| compound | space group | case | theory | result |
|---|---|---|---|---|
| O2 Pt1 Zn1 | R-3m | - | MACE-MPA-0 (machine-learned potential) | compression modulus 127 GPa |
| Al1 P1 Rb1 | C2/m | - | B3PW91 | theoretical band-gap energy 1.6 eV |
| ordered LiLuPdSi0.5Ge0.5 | P3m1 | (3,3) superlattice | LDA | mh* (harmonic average over directions) 0.241 m₀ |
| ordered CoNiSn0.5Si0.5 | Pmc21 | (1,1) superlattice | PBEsol | maximum site-projected spin moment 0.092 μB |
| Co1 Cu1 Ga1 Ru1 | P4mm | - | HSE06 | magnetic moment 0.7 μB per atom |
| BaAg2Ga | R-3m | - | SevenNet-l3i5 (machine-learned potential) | formation energy -0.3 eV/atom |
| Y2PdPb | P21/m | - | PET-OMAD-S (machine-learned potential) | formation energy -0.7 eV/atom |
| ordered IrSn0.5Ge0.5 | Pbcm | (2,2) superlattice | PET-MAD-S 1.6 (machine-learned potential) | formation energy -0.3 eV/atom |